| crystal | space group | system | theory | remark | result |
|---|---|---|---|---|---|
| amorphous form of InGaZnO4 | - | O atom (bonded to 1 In, 1 Ga and 2 Zn; to 2 In and 2 Zn without the defect; 1.90 Å from the defect) at an O vacancy (charge 0; the missing O was bonded to 2 In, 1 Ga and 1 Zn; nearest metals In at 1.9 Å, Zn at 2.0 Å, Ga at 2.0 Å, In at 2.1 Å and Zn at 3.3 Å) | r2SCAN meta-GGA | such values missed their lab check; a learned potential made the glass | ¹⁷O NMR quadrupolar coupling parameter C_Q 2.97 MHz; EFG tensor asymmetry 0.57 |
| bare Ru(0001) slab | - | reaction HfCp(NMe2)3 → Hf(C5H5)(NMe2)2* + NMe2* (HfCp(NMe2)3 = (cyclopentadienyl)tris(dimethylamido)hafnium) at a full inhibitor layer of diethyl sulfide (bound by Et2S → C2H5S* + C2H5*; 2.5 per nm²), 1.57 nm² supercell | r2SCAN+rVV10 | not checked against measurements; the inhibitors move aside, over an unknown barrier | reaction energy from the separated reactants to the adsorbed products 1.38 eV |
| bulk InP (F-43m) in which Si substitutes for 6.25% of the In (N_Si = 1.2×10²¹ cm⁻³) | - | periodically repeated neutral impurity, at the pure host's r2SCAN+rVV10 lattice constants, SOC not included | HSE06 on r2SCAN geometries | not checked against measurements | penetration of the Fermi level into the rigid conduction band of the undoped host filled with as many electrons 1.088 eV; DOS at the Fermi level in the rigid-band approximation (undoped host, same electron density) 7.3e+21 per eV per cm³ |
| H loss from cyclo[CH(O)CHCHCHCHCH]* to the surface, giving cyclo[CCH(O)CHCHCHCH]* + H*, on Mo(111) | - | - | r2SCAN+rVV10//rev-vdW-DF2 | not checked against measurements | ΔE_rxn (species adsorbed separately) -0.31 eV |
| a-SiO2 (4.1 OH/nm²) | - | reaction OH* + phenol → OPh* + H2O, 1.45 nm² supercell, gas pressure 10 Pa | transition-state theory on rev-vdW-DF2//r2SCAN+rVV10 | this method missed its lab check on sticking probabilities; one patch of a glass that a learned potential made; the slab has a lower form | log10 of the rate constant of the reverse reaction in s⁻¹ at 250 °C 3.7; log10 of the reactive sticking coefficient at 250 °C -8.5 |
| diamond cubic Si | Fd-3m | N on Si's site next to Se on Si's site, charge +1, C3v symmetry | PBEsol at r2SCAN's lattice | - | average N–Si bond length (3 bonds of the defect N, 64-site supercell) 1.840 Å |
| a single Cu adatom on one layer of pseudomorphic Rh on Cu(111) | - | - | DFT (PBEsol) | the added element's arrangement is assumed | nearest-neighbor Rh distance at the saddle point of the minimum-barrier hop 2.40 Å; height above the topmost atom of the clean surface at the saddle point of the lowest-barrier hop 1.96 Å; Bader charge at the saddle point for the most favorable hop 0.26 e; adatom local spin magnetic moment, magnitude, by Hirshfeld analysis at the saddle of the minimum-barrier hop 0.00 Bohr magnetons |
| In-Ga-O in the amorphous phase (In:Ga at. ratio 1:1) | - | In atom (with a share of the trapped electrons; neighbours O at 2.11, 2.19, 2.30 and 2.46 Å; nearest metal In at 2.93 Å; 3.68 Å from the defect) at interstitial H (charge -1; as a hydroxyl; nearest metals Ga at 2.3 Å, In at 2.5 Å, In at 2.7 Å, In at 2.7 Å and In at 2.9 Å) | LAK on r2SCAN geometries | such values missed their lab check, which had only other elements; a learned potential made the glass; metals trap two of the electrons, and in HSE06 such forms are almost never as stable as charge +1 | ¹¹⁵In quadrupolar coupling constant C_Q -324 MHz; EFG tensor asymmetry 0.64 |
| aluminum arsenide (AlAs) | F-43m | Al-site Mn at the (111) ISF, defect charge of -1 | r2SCAN meta-GGA | - | magnetic moment of Mn at the site nearest the fault plane 4.41 Bohr magnetons; μ(Mn) far from the fault 4.40 Bohr magnetons |
| amorphous form of In2O3 | - | O atom (of a hydroxyl; neighbours In at 2.25 Å (which has 5 O), In at 2.30 Å (6 O), In at 2.35 Å (6 O); H at 0.996 Å; 1.0 Å from the defect) at interstitial H (charge +1; as a hydroxyl; nearest metals In at 2.6 Å, In at 2.6 Å, In at 2.9 Å, In at 3.0 Å and In at 3.2 Å), broadening of 1 eV, energy axis shifted so the ZnO peak matches experiment | LAK with a full core hole on r2SCAN geometries | such values missed their lab check; a learned potential made the glass | rising-edge energy at 0.25 Mb in the O K-edge absorption spectrum 533.29 eV; O K-edge XAS centroid (528–548 eV) 538.99 eV; O K-edge XAS peak position (1st of 3 peaks) 535.0 eV; O K-edge photoabsorption peak location (no. 2 of 3) 537.7 eV; O K-edge photoabsorption peak location (no. 3 of 3) 539.5 eV |
| dissociation step *Co(CO)3 → *Co(CO)2 + *CO on the (110) facet of CoAl terminated by both Al and Co | - | - | RPBE//rev-vdW-DF2 | this method puts whole depositions too far uphill | ΔE_rxn (species adsorbed separately) -0.70 eV |
| HZO (HfZrO4) | Pc | La-on-Zr substitution, polar orthorhombic phase, Hf and Zr in alternate (001) planes, charge +2, spin 3/2, about C1 symmetry, nucleus: La with 8 O at 2.29 to 2.91 Å, part of the defect, 4.7 Å from the atom with the most spin | HSE06 hybrid DFT | a lower, rearranged state exists; the ground state is unsure; the defect's images may have set the spin's place; the isotropic part lacks core polarization | smallest-magnitude principal value of the ¹³⁹La hyperfine tensor 27.1 MHz; ¹³⁹La A-tensor principal component (intermediate in magnitude) 36.9 MHz; largest-magnitude principal value of the HFC tensor A(¹³⁹La) 74.1 MHz |
| gas-phase dissociation ZnMe(SMe)⁻ → ZnMe + SMe⁻ | - | - | ωB97M-V//ωB97X-D3(BJ) | not checked against measurements; the ion is at best metastable | 0 K dissociation energy 1.58 eV |
| reaction Ti(N(CH3)2)Cl* → Ti(N(CH3)2)* + Cl* on Si-terminated C49-TiSi2(021) (axes a < c < b) | - | - | optB88-vdW//rev-vdW-DF2 | this method puts whole depositions too far uphill | ΔE_rxn (species adsorbed separately) 0.25 eV |
| monoclinic HfO2 | P21/c | Ti on Hf's site next to a vacancy of O, charge -2, spin 1, on the O site with 4 Hf at a mean 2.20 Å, about C1 symmetry, nucleus: Ti with 6 O at 2.13 to 2.29 Å, part of the defect and with the most spin | DD-PBE0 on HSE06 geometries | - | Voronoi spin population of the atom 1.593 electrons |
| BHOC(CH3)(CHC(CH3)(O))* → acac* + BH* on Ir(211) | - | acac: acetylacetonate | optB88-vdW//rev-vdW-DF2 | the same calculation in rev-vdW-DF2 missed its lab check | activation barrier relative to the adsorbed reactant 0.92 eV |
| SiCl3I(ads) → SiCl2I(ads) + Cl(ads) on CoSi(100) with mixed Co/Si termination | - | - | harmonic transition-state theory on RPBE//rev-vdW-DF2 | DFT didn't follow the whole path | base-10 logarithm of the per-site reverse rate constant in s⁻¹ at 300 °C and unit coverages -1.5; log10 of the reactive sticking coefficient at 300 °C -8.1 |
| a-Ta2O5 (4.7 OH/nm²) | - | (cyclopentadienyl)tris(dimethylamido)hafnium adsorbed, 1.27 nm² supercell, gas pressure 10 Pa | transition-state theory on HSE06-D3(BJ)//r2SCAN+rVV10 | not checked against measurements; one patch of a glass that a learned potential made; the slab has a lower form | log10 of the fractional coverage of physisorbed or chemisorbed intact molecules in equilibrium with the gas at 250 °C, not counting reactions -0.1 |
| gaseous RuOF | - | name: fluorooxoruthenium | ωB97M-V//ωB97X-D3(BJ) | a ground state's spin is unsure | Eel(quartet) − Eel(doublet) 0.33 eV |
| Si-on-C substitutional center near the interface of SiO2 with the polar basal planes of 4H-SiC | - | C-terminated (000-1) 4H-SiC/SiO2 interface 2, site 0.4 Å from it on the 4H-SiC side, bonded to 4 Si | HISS | one site in one model; includes a wider rearrangement of the stack; the same calculation in HSE06 missed its lab check | effective U for charge state +1 1.50 eV |
| amorphous indium gallium zinc oxide with an atomic ratio of In:Ga:Zn = 4:1:1 | - | O atom (bonded to 4 In; 3.32 Å from the defect) at an O vacancy holding two H (charge 0; as two H on metals; the missing O was bonded to 4 In; nearest metals In at 2.2 Å, In at 2.2 Å, In at 2.2 Å, In at 2.3 Å and In at 3.7 Å) | LAK on r2SCAN geometries | such values missed their lab check; a learned potential made the glass; includes a lasting rearrangement of the glass; the sign means little, as η is near 1 | ¹⁷O NMR quadrupolar coupling parameter C_Q -1.70 MHz |
| rutile polymorph of TiO2 | - | (101) film coherently strained to IrO2, space group P21/c | r2SCAN+rVV10 | not checked against measurements | average distance from Ti to its bonded neighbors 1.949 Å; length of the shortest bond to any titanium atom 1.942 Å; Ti-site ECoN 6; max. Ti displacement from ideal site 0.00 Å; max. O displacement from ideal site 0.06 Å |
| oxygen interstitial (O_i) in a-In-Ga-Zn-O with In:Ga:Zn = 2:3:1 | - | site geometry at q = 0: peroxide, O(1)–Ga 1.93, 1.96 Å, O(2)–Ga 2.00, 2.07 Å, EF = EC, ½O2 reference | HISS | a learned potential made the glass; not checked against measurements, and a related check on crystals missed; a single hole may be bound too weakly; one site in one model; includes a lasting rearrangement of the glass | energy required to form the defect in charge state -1 0.30 eV |
| fluorinated silicate glass (SiOF) containing 7 at.% F (Si36F8O68 cell) | - | reaction Si-F + HF → Si-F + HF of one molecule with one Si-F bond, one site selected as typical, initial bond length 1.59 Å, attacked Si linked to 1 F and 3 O, leaving-group F to 1 Si | r2SCAN on r2SCAN+rVV10 geometries | the same calculation in r2SCAN+rVV10 missed its lab check on reaction energies; the glass is a bond-switching model; an exchange, so it measures only a rearrangement of the glass | overall reaction energy from the separated molecule and glass to the reacted glass and gaseous by-product (negative if exothermic) 0.00 eV |